Simulation summary

| compound | space group | theory | remark | magnetic moment [μB per atom] |
|---|---|---|---|---|
| K2UCl6 | I4/mmm | r2SCAN+rVV10 | the magnetic order is undecided | 0.00 |
| trigonal BaSb$_{2}$O$_{6}$ | P-31m | HSE06 | - | 0.00 |
| monoclinic LiCuCoF$_{6}$ | Pc | r2SCAN+U | - | 0.00 |
| rhombohedral NaLuSe$_{2}$ | R-3m | HSE06 | - | 0.00 |
| trigonal Tl$_{4}$Ca$_{3}$Mn$_{2}$S$_{7}$ | P-3m1 | r2SCAN | - | 0.00 |
| cubic ScRh$_{2}$Si | Fm-3m | r2SCAN | - | 0.17 |
| orthorhombic CsCo$_{4}$S$_{4}$ | Cmmm | r2SCAN | - | 0.56 |
| rhombohedral TlPbF$_{3}$ | R-3c | r2SCAN+rVV10 | - | 0.00 |
| orthorhombic RbCr$_{2}$NTe$_{2}$ | Pmm2 | r2SCAN+rVV10 | - | 0.00 |
| orthorhombic-II ZrO$_{2}$ | - | r2SCANh | - | 0.00 |
| Li2NiF5 | Immm | r2SCAN+U | - | 0.00 |
| rhombohedral CsTlCl$_{3}$ | R-3 | r2SCAN+rVV10 | - | 0.00 |
| CsRbAgIBr2 | Pnma | HSEsol | - | 0.00 |
| BeMnGeTe4 | I-4 | r2SCAN+rVV10 | - | 0.00 |
| KFe2GeAs | I4mm | r2SCAN | - | 0.00 |
| Co1 Fe1 Gd2 I1 | P6₃/mmc | r2SCAN | - | 2.39 |
| monoclinic VIBr$_{2}$ | C2/c | r2SCAN+rVV10 | - | 0.50 |
| NaBaW2O6 | P4/mmm | r2SCAN | the magnetic order is undecided | 0.00 |
| tetragonal NaMn$_{2}$AsTe | I4$_{1}$md | r2SCAN+rVV10 | - | 0.00 |
| FeNbO4 | Pnc2 | r2SCAN+rVV10 | - | 0.00 |
| monoclinic AlCrO$_{3}$ | P2$_{1}$/m | r2SCAN+U | - | 0.00 |
| Cr2SbAsO6 | R3 | r2SCAN+rVV10 | - | 0.00 |
| monoclinic Cr$_{2}$VO$_{5}$ | C2/c | r2SCAN | - | 0.00 |
| Li4CuAlSe4 | Pmmn | r2SCAN+rVV10 | - | 0.00 |